Calculated properties

O6 Sr2 Ti1 Zr1 (space group P4/mcc, tetragonal) by DFT-PBE (remark: doubtful) => hole mass (harmonic mean over directions) 2.251 m_e
Ba1 O6 Pb1 Sn2 (space group I-42m, tetragonal) by DFT-PBE => hole mass (harmonic mean over directions) 1.808 m_e